Simulation summary

According to r2SCAN+rVV10, zinc blende GaN with Li on 16.7% of the cation sites and Nb on 16.7% of the cation sites (stress-free, one quasi-random Ga32Li8Nb8N48 cell) has an average Bader charge of Ga of 1.63 e, an average Bader charge of Nb of 2.34 e, an average Bader charge of Li of 0.88 e and an average Bader charge of N of -1.62 e.
According to r2SCAN+rVV10, polar orthorhombic (Pca21) ZrO2 with Ga on 6.25% of the cation sites and compensating vacancies on 1.56% of the O sites (clamped to the polar phase's (001) plane at -3% biaxial strain, in its own lowest orientation, one quasi-random Zr30Ga2O63 cell) has an average Bader charge of Ga of 2.01 e, an average Bader charge of Zr of 2.68 e and an average Bader charge of O of -1.34 e.